Simulation summary

the reaction Hf(HCl)NCl* → HfNCl* + HCl* on Hf/N-terminated HfN(100) was studied in rev-vdW-DF2 (remark: freeing the products takes more than this barrier; a reactant or product has no intact minimum), where its Hf–Cl distance in the transition state, breaking bond equals 3.49 angstrom, its magnitude of the TS imaginary frequency with the slab atoms held fixed equals 36 cm^-1, its net Bader charge on the adsorbate in the activated complex equals -0.89 e and its zero-point vibrational energy correction to the forward reaction barrier equals -0.02 eV.

Within HSE06, Li on Ga's site next to interstitial Li in wurtzite GaN [P63mc] (charge 0, spin 1/2, about Cs symmetry, nucleus: Ga with 4 N at 1.93 to 1.96 Å, 1.94 Å from the atom with the most spin) is found to have a ⁶⁹Ga quadrupole coupling constant of 16.0 MHz, an EFG asymmetry parameter η of 0.22, an atomic spin population (Voronoi partitioning) of -0.008 electrons, a spin-up minus spin-down s occupation in the atom's PAW sphere of -0.005 electrons, a p-orbital spin population in the atom's PAW sphere of -0.012 electrons and a d-orbital spin population in the atom's PAW sphere of 0.007 electrons.